black zinc diphosphide; r2SCAN; Fröhlich-model mass m* of valence-band holes 0.67 m_e; Fröhlich effective mass for electrons 0.37 m_e
Cu₂SiS₃ (No. 36); r2SCAN; Fröhlich-model mass m* of valence-band holes 0.82 m_e; Fröhlich effective mass for electrons 0.60 m_e
Ag₂CdGeS₄ (No. 31); r2SCAN; Fröhlich-model mass m* of valence-band holes 0.87 m_e; Fröhlich effective mass for electrons 0.17 m_e
Hg₃BeTe₄ (No. 121); r2SCAN; Fröhlich-model mass m* of valence-band holes 0.29 m_e; Fröhlich effective mass for electrons 0.045 m_e
Mg₂GeO₄ (magnesium orthogermanate) (No. 227); r2SCAN; Fröhlich-model mass m* of valence-band holes 2.6 m_e; Fröhlich effective mass for electrons 0.36 m_e
Mg₂CdTe₃ (No. 9); r2SCAN; Fröhlich-model mass m* of valence-band holes 0.86 m_e; Fröhlich effective mass for electrons 0.18 m_e
tetragonal strontium titanate (No. 140); r2SCAN; Fröhlich-model mass m* of valence-band holes 2.0 m_e; Fröhlich effective mass for electrons 0.87 m_e
3C-SiC (F-43m); r2SCAN; Fröhlich-model mass m* of valence-band holes 0.91 m_e; Fröhlich effective mass for electrons 0.31 m_e
Ge3SiO8 (P3221); r2SCAN; Fröhlich-model mass m* of valence-band holes 21 m_e; Fröhlich effective mass for electrons 0.47 m_e
Sr₂CaO₃ (No. 164); r2SCAN; Fröhlich-model mass m* of valence-band holes 1.7 m_e; Fröhlich effective mass for electrons 0.57 m_e
ordered Mg₀.₂₅Zn₀.₇₅O (No. 8); r2SCAN; Fröhlich-model mass m* of valence-band holes 2.1 m_e; Fröhlich effective mass for electrons 0.25 m_e
NaBa₃NbO₆ (No. 167); r2SCAN; Fröhlich-model mass m* of valence-band holes 4.6 m_e; Fröhlich effective mass for electrons 1.2 m_e